An N atom (bonded to 2 C, and to Si of the surface) of intact adsorbed 1,2,4-triazole on dehydrated a-SiO2 (strained, exposed Si sites, 1.4 free OH nm⁻²) (surface coverage 0.69 nm⁻²) was studied in r2SCAN ΔSCF on r2SCAN+rVV10 geometries (remark: not checked against measurements; one small patch, and a learned potential made the glass; the surface is metastable, as it has a lower form), where its core-level N 1s binding-energy shift (relative to N bonded to 2 C in gaseous triazole) equals 2.35 eV, its initial-state part of the N 1s shift (relative to N bonded to 2 C in gaseous triazole) equals 3.35 eV and its final-state (screening) part of the N 1s shift (relative to N bonded to 2 C in gaseous triazole) equals -1.00 eV.